First-principles data

According to HISS, Ti on Si's site near the interface of SiO2 on the polar faces of 4H-SiC (1.3 Å into the 4H-SiC from interface 2, the C face, (000-1), of 4H-SiC against SiO2, at a site bonded to 4 C) (remark: one site in one model; includes a wider rearrangement of the stack; its depth differs with its charge) has a U_eff = E(q+1) + E(q−1) − 2E(q) at q = -1 of -0.10 eV. According to r2SCAN, hydrogen interstitial close to the amorphous HfO2/amorphous SiO2 interface (amorphous SiO2 layer, 3.4 Å away from interface 1, bonded to 1 oxygen when the charge is +1 and to 1 silicon when it is -1) (remark: one site in one model; the same calculation in HSE06 missed its lab check) has a U_eff = E(q+1) + E(q−1) − 2E(q) at q = 0 of -2.91 eV. According to r2SCAN, an Al vacancy in the interfacial region of pseudomorphic Al0.5Ga0.5N on GaN(0001) (1.0 Å into Al0.5Ga0.5N from interface 2, N-face GaN (000-1) / Al0.5Ga0.5N, 4-fold N coordination) (remark: one site in one model; the defect moves or rebonds away from this site; not converged with the cell's size; the same calculation in HSE06 missed its lab check) has a U_eff = E(q+1) + E(q−1) − 2E(q) at q = +3 of 0.91 eV. At the TASK level, vacant N site near the boundary between SiO2 and GaN(1-100) (0.5 Å deep in GaN from interface 1, site coordinated by 3 Ga and 1 Si) (remark: one site in one model; the defect moves or rebonds away from this site; includes a wider rearrangement of the stack; the same calculation in HSE06 missed its lab check) shows a U_eff = E(q+1) + E(q−1) − 2E(q) at q = +2 of -0.70 eV. At the r2SCAN level, near-interfacial nitrogen vacancy in the Si2N2O/Si(001) system (a-Si2N2O side, 0.4 Å from interface 1, site with 3 Si nearest neighbors) (remark: one site in one model; the same calculation in HSE06 missed its lab check) shows a U_eff = E(q+1) + E(q−1) − 2E(q) at q = 0 of -0.49 eV.